DFT results

Q: What does PET-OMat-S (machine-learned potential) give for TaCoAl5 (P4/mmm)?
A: The bulk modulus B_0 is 118 GPa.

Q: What does DFT (PBEsol) give for TaP2 (No. 191)?
A: The bulk modulus B_0 is 166 GPa.

Task: estimate the PET-OMAD-S (machine-learned potential) result for Ag2CaI4 (No. 12).
Answer: bulk modulus B_0 16 GPa

Q: What does DFT (r2SCAN) give for Nb6NiAg (No. 200)?
A: The bulk modulus B_0 is 181 GPa.

Q: What does DFT (r2SCAN) give for Sc4TiCd5 (No. 123)?
A: The bulk modulus B_0 is 76 GPa.

Task: estimate the DFT (PBEsol) result for Nb2Ir2GaBi (No. 122) (on the lattice of Nb2Co2GaBi).
Answer: bulk modulus B_0 331 GPa

Q: What does DFT (PBEsol) give for RbAgC2 (No. 131) (on the lattice of CsAgC2)?
A: The bulk modulus B_0 is 21 GPa.

Q: What does DFT (PBEsol) give for AgZn5 (Cmmm)?
A: The bulk modulus B_0 is 95 GPa.